Simulation summary

Ag3TaSSe3 in R3m, -0.75% biaxial strain in the (0001) plane by DD-RSH-CAM -> theoretical electronic band gap 3.23 eV
PbSn₂SiO₈ in C2/m by DFT-LDA -> volume 11.0 Å³ per atom